Computed values

When Fe$_5$Sn in F$\bar{4}$3m is calculated with r2SCAN, the formation energy is 0.14 eV atom⁻¹.
We ran r²SCAN+U on Ar$_2$BiF$_6$Mo in Fm$\bar{3}$m (remark: the magnetic order is undecided) and found that its largest atomic magnetic moment is 1.80 μ_B, its spontaneous magnetization is 0.00 T and its min(E$_{non}$-FM) − E$_{FM}$ is 0.0 meV per magnetic atom.
When NaRh2B2 in Fddd is calculated with r2SCAN, the formation energy is -0.35 eV atom⁻¹.
When Cs$_2$F$_6$MnZn in P4/mmm is calculated with r2SCAN, the D$_{calc}$ is 5.33 g/cm³, the energy relative to competing phases is 17 meV per atom and the cohesive energy (E$_{coh}$) is 4.00 eV atom⁻¹.
When KO$_4$VY in P4/nmm is calculated with r²SCAN+U, the formation energy is -2.94 eV atom⁻¹.
We ran r2SCAN on VCo3 in Pm-3m and found that its formation energy is -0.04 eV atom⁻¹.
We ran r2SCAN on KNiO$_4$Sb in Cm and found that its formation energy is -1.57 eV atom⁻¹.
In experiments on Al2Se3 (defect wurtzite, P63mc), the band gap is 3.1 eV (300 K). In experiments on Al2Se3 (α), the density is 3.91 g/cm³. When Al$_2$Se$_3$ in Pca2$_1$ is calculated with HSEsol, the calculated smallest direct gap is 3.47 eV, the D$_{calc}$ is 3.64 g/cm³ and the energy relative to competing phases is 36 meV per atom.